{"compound": "CdSbS2Br", "space_group": "C2/m", "system": "electrons", "method": "r2SCAN + spin-orbit coupling", "(S²σ/τ)_max at room temperature [×10¹⁰ W/(m K² s)]": 14, "(S²σ/τ)_max at T = 600 K [×10¹⁰ W/(m K² s)]": 26, "(S²σ/τ)_max at T = 900 K [×10¹⁰ W/(m K² s)]": 33}